DFT results

At the r2SCAN level, tetragonal Ca₂AgZn₇ (P4̄m2) shows an average volume of calcium atoms by Bader partitioning of 14.6 Å³, an average volume of silver atoms by Bader partitioning of 23.0 Å³ and an average volume of zinc atoms by Bader partitioning of 19.5 Å³.
At the r2SCAN level, monoclinic Hf₂NbC₂ (C2/c) shows an average volume of hafnium atoms by Bader partitioning of 14.7 Å³, an average volume of niobium atoms by Bader partitioning of 15.6 Å³ and an average volume of carbon atoms by Bader partitioning of 13.4 Å³.
According to r2SCAN, monoclinic Sc₂Zr (C2/m) has an average volume of scandium atoms by Bader partitioning of 17.9 Å³ and an average volume of zirconium atoms by Bader partitioning of 37.1 Å³.
At the r2SCAN+rVV10 level, triclinic C₁₁H₈Fe₂O₈S₃ (P1̄) shows an average volume of iron atoms by Bader partitioning of 9.3 Å³, an average volume of hydrogen atoms by Bader partitioning of 6.4 Å³, an average volume of carbon atoms by Bader partitioning of 9.5 Å³, an average volume of oxygen atoms by Bader partitioning of 18.8 Å³ and an average volume of sulfur atoms by Bader partitioning of 24.2 Å³.
At the r2SCAN level, monoclinic Cu₂Al₂TeS₃ (C2) shows an average volume of copper atoms by Bader partitioning of 14.6 Å³, an average volume of aluminum atoms by Bader partitioning of 5.9 Å³, an average volume of tellurium atoms by Bader partitioning of 38.0 Å³ and an average volume of sulfur atoms by Bader partitioning of 28.0 Å³.
At the r2SCAN+rVV10 level, monoclinic HgIn₂ICl (C2/m) shows an average volume of mercury atoms by Bader partitioning of 33.4 Å³, an average volume of indium atoms by Bader partitioning of 27.1 Å³, an average volume of iodine atoms by Bader partitioning of 42.8 Å³ and an average volume of chlorine atoms by Bader partitioning of 30.5 Å³.
According to r2SCAN+rVV10, rhombohedral RbSmSe₂ (R3̄m) has an average volume of rubidium atoms by Bader partitioning of 28.4 Å³, an average volume of samarium atoms by Bader partitioning of 18.8 Å³ and an average volume of selenium atoms by Bader partitioning of 39.0 Å³.
At the r2SCAN level, tetragonal HfTiAg (P4/nmm) shows an average volume of hafnium atoms by Bader partitioning of 20.1 Å³, an average volume of titanium atoms by Bader partitioning of 14.8 Å³ and an average volume of silver atoms by Bader partitioning of 21.2 Å³.
At the r2SCAN+rVV10 level, monoclinic In₃SnS₆ (P2₁/m) shows an average volume of indium atoms by Bader partitioning of 15.4 Å³, an average volume of tin atoms by Bader partitioning of 18.0 Å³ and an average volume of sulfur atoms by Bader partitioning of 25.3 Å³.
At the r2SCAN level, monoclinic La₃YRu₂ (C2/m) shows an average volume of lanthanum atoms by Bader partitioning of 27.1 Å³, an average volume of yttrium atoms by Bader partitioning of 19.4 Å³ and an average volume of ruthenium atoms by Bader partitioning of 36.0 Å³.
At the r2SCAN+rVV10 level, monoclinic TlAgPSe₃ (P2₁/c) shows an average volume of thallium atoms by Bader partitioning of 30.5 Å³, an average volume of silver atoms by Bader partitioning of 21.3 Å³, an average volume of phosphorus atoms by Bader partitioning of 14.8 Å³ and an average volume of selenium atoms by Bader partitioning of 29.0 Å³.
According to r2SCAN+U+rVV10, orthorhombic LiMnIn₂Cl₅ (Cmc2₁) has an average volume of lithium atoms by Bader partitioning of 3.6 Å³, an average volume of manganese atoms by Bader partitioning of 11.6 Å³, an average volume of indium atoms by Bader partitioning of 28.6 Å³ and an average volume of chlorine atoms by Bader partitioning of 30.6 Å³.
According to r2SCAN, monoclinic Ca₄Ru₂O₉ (P2₁/c) has an average volume of calcium atoms by Bader partitioning of 11.4 Å³, an average volume of ruthenium atoms by Bader partitioning of 9.9 Å³ and an average volume of oxygen atoms by Bader partitioning of 13.1 Å³.
At the r2SCAN level, tetragonal Sr₂Au₄Zn₃Sn (P4̄m2) shows an average volume of strontium atoms by Bader partitioning of 19.3 Å³, an average volume of gold atoms by Bader partitioning of 27.8 Å³, an average volume of zinc atoms by Bader partitioning of 15.9 Å³ and an average volume of tin atoms by Bader partitioning of 23.6 Å³.
According to r2SCAN, orthorhombic Ti₂GeO₆ (Ibam) has an average volume of titanium atoms by Bader partitioning of 8.6 Å³, an average volume of germanium atoms by Bader partitioning of 8.0 Å³ and an average volume of oxygen atoms by Bader partitioning of 20.8 Å³.
According to r2SCAN, triclinic Na₂ZrGe₂O₇ (P1̄) has an average volume of sodium atoms by Bader partitioning of 8.9 Å³, an average volume of zirconium atoms by Bader partitioning of 10.1 Å³, an average volume of germanium atoms by Bader partitioning of 8.0 Å³ and an average volume of oxygen atoms by Bader partitioning of 16.6 Å³.
According to r2SCAN, orthorhombic Hf₃Ru₄P₄ (Immm) has an average volume of hafnium atoms by Bader partitioning of 12.8 Å³, an average volume of ruthenium atoms by Bader partitioning of 15.4 Å³ and an average volume of phosphorus atoms by Bader partitioning of 15.6 Å³.
According to r2SCAN, Mg4HfIn5 (P4/mmm) has an average volume of magnesium atoms by Bader partitioning of 8.1 Å³, an average volume of hafnium atoms by Bader partitioning of 19.3 Å³ and an average volume of indium atoms by Bader partitioning of 34.2 Å³.
According to r2SCAN+rVV10, triclinic C₁₄H₁₁DyN₂O₁₁ (P1̄) has an average volume of nitrogen atoms by Bader partitioning of 12.4 Å³, an average volume of hydrogen atoms by Bader partitioning of 3.2 Å³, an average volume of dysprosium atoms by Bader partitioning of 12.8 Å³, an average volume of carbon atoms by Bader partitioning of 8.4 Å³ and an average volume of oxygen atoms by Bader partitioning of 16.0 Å³.
According to r2SCAN, rhombohedral LaNiPtZn (R3m) has an average volume of lanthanum atoms by Bader partitioning of 22.3 Å³, an average volume of nickel atoms by Bader partitioning of 16.5 Å³, an average volume of platinum atoms by Bader partitioning of 24.4 Å³ and an average volume of zinc atoms by Bader partitioning of 14.9 Å³.
According to r2SCAN, monoclinic Hf₃Zr₂Rh₂ (C2/m) has an average volume of hafnium atoms by Bader partitioning of 18.4 Å³, an average volume of zirconium atoms by Bader partitioning of 18.4 Å³ and an average volume of rhodium atoms by Bader partitioning of 25.2 Å³.
According to r2SCAN+U, monoclinic Na₅CeO₄ (C2/m) has an average volume of sodium atoms by Bader partitioning of 15.0 Å³, an average volume of cerium atoms by Bader partitioning of 16.2 Å³ and an average volume of oxygen atoms by Bader partitioning of 19.8 Å³.
According to r2SCAN, tetragonal YMn₂Si₂ (I4/mmm) has an average volume of yttrium atoms by Bader partitioning of 14.6 Å³, an average volume of manganese atoms by Bader partitioning of 13.3 Å³ and an average volume of silicon atoms by Bader partitioning of 18.9 Å³.
According to r2SCAN, tetragonal Y₅Zn₂Ga (I4/mcm) has an average volume of yttrium atoms by Bader partitioning of 20.5 Å³, an average volume of zinc atoms by Bader partitioning of 30.8 Å³ and an average volume of gallium atoms by Bader partitioning of 41.1 Å³.